{"compound": "4H-silicon carbide", "system": "Rh_i defect, 4H polytype, charge +3, atom: Si with 4 C at 1.76 to 2.01 Å and 1 Rh at 2.18 Å, 2.2 Å from the defect", "method": "HSE06 ΔSCF on r2SCAN geometries", "remark": "such values missed their lab check; the frozen core may make Si's shifts 10 to 20% too large", "Si 2p core-level shift relative to the same site in the perfect crystal [eV]": 2.09, "Si 2p core-level binding energy shift relative to the average over Si sites in the perfect crystal [eV]": 2.11}
{"compound": "SiO2-on-silicon system with (110) substrate orientation", "system": "Si atom (bonded to 1 H at 1.51 Å, 1 O at 1.68 Å and 2 Si at 2.32 to 2.35 Å; bonded to the added H; 0.3 Å into the Si from the interface) at interstitial H (charge -1; 1.1 Å into the amorphous SiO2 from the interface) in a stack", "method": "HSE06 ΔSCF", "remark": "atoms' shifts narrowly missed their lab check; one small model of the interface; the frozen core made Si's shifts 12% too large in test molecules", "XPS binding-energy shift of Si 2p from the same atom's defect-free value [eV]": -0.69}
{"compound": "SiO2 on 4H-SiC(11-20)", "system": "Si atom (bonded to 2 O at 1.63 to 1.77 Å and 2 C at 1.86 to 1.88 Å; 3.2 Å from the defect's centre; 0.7 Å into the 4H-SiC from the interface) at a Si vacancy (charge +1; spin moment 1 μB; 0.7 Å into the 4H-SiC from the interface) in a stack", "method": "r2SCAN ΔSCF on HSE06 geometries", "remark": "atoms' shifts narrowly missed their lab check; one small model of the interface; the mean of any spin-split line; includes a wider rearrangement of the stack; atoms move off their sites; the frozen core made Si's shifts 12% too large in test molecules", "Si 2p XPS chemical shift from the mean binding energy in the defect-free 4H-SiC interior [eV]": 2.22}
{"compound": "monoclinic HfO2(001) slab supported on non-crystalline SiO2", "system": "Si atom (bonded to 3 O at 1.62 to 1.63 Å and 1 Si at 2.60 Å; 1.3 Å from the defect's centre; 3.5 Å into the amorphous SiO2 from the interface) at an O vacancy (charge 0; 3.4 Å into the amorphous SiO2 from the interface) in a stack", "method": "r2SCAN ΔSCF on HSE06 geometries", "remark": "atoms' shifts narrowly missed their lab check; one small model of the interface; the frozen core made Si's shifts 12% too large in test molecules", "Si 2p binding energy shift relative to the average inside the defect-free amorphous SiO2 [eV]": -0.59}